Calculated properties

Compound; Symmetry; System; Method; Remark; Effective activation energy of diffusion perpendicular to the c axis at 300 °C, Mo interstitial mechanism, formation and migration included [eV]; Effective activation energy of diffusion perpendicular to the c axis at 300 °C, Si interstitial mechanism, formation and migration included [eV]
tetragonal Mo5Si3 (pentamolybdenum trisilicide); I4/mcm, no. 140; 0.2 atomic percent excess molybdenum; PBEsol + dilute-defect thermodynamics; the same calculation in r2SCAN missed its lab check on diffusion in compounds; 6.34; 6.91